{"formula": "aqueous complexation reaction [Fe(H₂O)₆]³⁺ + CHO₂⁻ = [Fe(CH₂O₂)(OH)(H₂O)₄]²⁺ + H₂O", "case": "ligand, in any protonation state: formate", "xc": "r2SCAN-D4/SMD//B3LYP-D4 with no outer waters", "remark": "the same calculation in ωB97M-V/SMD missed its lab check; the method's mean absolute error on like measurements is 8.8 log units", "log K for binding at 25 °C": 14.2}
{"formula": "Ru adatom on free-standing graphene with a divacancy having 4 edge C atoms substituted by N", "xc": "HSE06+rVV10 on r2SCAN+rVV10 geometries", "remark": "the same calculation in r2SCAN+rVV10 missed its lab check", "E_bind at the most favourable binding site, free-atom reference, positive when bound [eV]": 6.92, "penetration transition-state energy vs. free atom [eV]": -6.96, "energy of the most strongly bound site measured from the adatom state on the pristine sheet [eV]": -5.56, "energy at the top of the pass-through path measured from the adatom state on the pristine monolayer [eV]": -5.60}
{"formula": "ZrO₂ with the monoclinic P21/c structure, Ca acceptors on 3.12% of the cation sublattice, O-site vacancies (1.56%) providing charge compensation", "case": "in-plane cell vectors of the polar phase's (111) plane scaled by +3% biaxial strain, own orientation of lowest energy, one special quasi-random Zr₃₁CaO₆₃ cell", "xc": "DFT-LDA", "remark": "not checked against measurements", "one third of the trace of the static dielectric tensor at fixed strain": 20.7, "out-of-plane static permittivity at fixed strain, long axis about 55° and twofold axis about 55° from the film normal, with the normal inside the obtuse monoclinic angle": 21.0, "average ion-clamped dielectric constant ε_∞": 5.36, "minimum principal value of the static relative permittivity tensor at fixed strain": 17.2, "middle eigenvalue of the static dielectric tensor at fixed strain": 21.8, "maximum principal static dielectric constant, strain-clamped": 23.0}
{"formula": "3R-MoS₂", "case": "phosphorus substitutional on molybdenum (PMo)", "xc": "HSE06 hybrid DFT", "remark": "this method missed its lab check on levels", "0–0 transition energy for electron capture starting from charge state 0 [eV]": 1.13, "Franck-Condon shift d_FC for capture of an electron by a center of charge 0 [eV]": 0.09, "average phonon energy for electron capture in charge state 0 [meV]": 33, "lower-bound estimate of the Huang–Rhys parameter S for electron trapping in charge state 0": 2.6, "classical electron capture barrier for charge state 0 [eV]": 3.10, "PL peak position for radiative electron capture by the 0 charge state [eV]": 1.04}
{"formula": "a-SiO₂ slab with 4.1 surface OH per nm²", "case": "reaction [C4H9O3P]H* + Hf(NMe2)4 → [C4H9O3P]Hf(NMe2)3* + HNMe2 (Hf(NMe2)4 = tetrakis(dimethylamido)hafnium) at a full inhibitor layer of butylphosphonic acid (bound by BuPO3H2 + OH* → PC4H10O3* + H2O; 3.4 per nm²), lateral cell area 1.45 nm², under 10 Pa of gas", "xc": "transition-state theory on r2SCAN+rVV10", "remark": "not checked against measurements; a chelated product may be lower; one patch of a glass that a learned potential made; the slab has a lower form; with estimated vibrations", "Arrhenius activation energy of the gaseous product's desorption step, 250 °C [eV]": 0.54, "log10 of the prefactor of desorption of the gaseous product in s⁻¹ at 250 °C": 16.8, "250 °C desorption rate constant of the gaseous product, as log10(k/s⁻¹)": 11.6}
{"formula": "CH3Cl adsorbed on Al/Rh-terminated RhAl(110)", "xc": "optB88-vdW//rev-vdW-DF2", "remark": "the same calculation in rev-vdW-DF2 missed its lab check on binding energies", "free energy of adsorption with harmonic vibrational contributions at 200 °C and 10 Pa [eV]": 0.60, "free energy of adsorption with harmonic vibrational contributions at 300 °C and 10 Pa [eV]": 0.81, "free energy of adsorption with harmonic vibrational contributions at 400 °C and 10 Pa [eV]": 1.02}
{"formula": "oxygen vacancy in TiN(001)/a-HfO₂/TiN(001) stack with oxygen content raised by 5.2 atoms per nm²", "case": "interface 2, a-HfO₂ side, 8.0 Å from the electrode's surface plane, site bonded to 4 Hf, 8.6×10¹³ /cm²", "xc": "LAK", "remark": "one site in one model; only metastable here; includes a wider rearrangement of the stack; not checked against measurements", "formation energy with the electron reservoir at the electrode Fermi level and O₂ molecules as the atomic reservoir [eV]": 5.01, "energy to scavenge this O into the electrode by exchange with an inner N, which moves towards or into the interface (ΔE < 0 favourable) [eV]": 5.64, "E(O moved to nearer interface) − E(O at this site) [eV]": 3.40}
{"formula": "M-phase (P21/c) HfO₂ (001) film with 6 layers of metal ions and vacuum on both sides", "case": "ε_xx = ε_yy = +1.5%, clean slab", "xc": "r2SCAN+rVV10", "remark": "not checked against measurements", "cation Bader charge averaged over cation layer 1 on both sides (layer 1 = outermost) [e]": 2.59, "cation Bader charge averaged over cation layer 2 on both sides (layer 1 = outermost) [e]": 2.65, "cation Bader charge averaged over cation layer 3 on both sides (layer 1 = outermost) [e]": 2.66}